adlayer of atomic Si on Si-terminated ZrSi2(021) (axes c < a < b), 0.92 nm² cell | optB88-vdW//rev-vdW-DF2 (remark: not checked against measurements) | average formation energy per adsorbed species at 1.1 per square nanometre, relative to SiH4 and H2 in the gas phase: -0.34 eV | average formation energy per adsorbed species at 6.6 per square nanometre, relative to SiH4 and H2 in the gas phase: -0.31 eV | average formation energy per adsorbed species at 10.9 per square nanometre, relative to SiH4 and H2 in the gas phase: -0.14 eV | average formation energy per adsorbed species at 15.3 per square nanometre, relative to SiH4 and H2 in the gas phase: -0.08 eV | average formation energy per adsorbed species at 16.4 per square nanometre, relative to SiH4 and H2 in the gas phase: -0.08 eV | average formation energy per adsorbed species at 17.5 per square nanometre, relative to SiH4 and H2 in the gas phase: 0.06 eV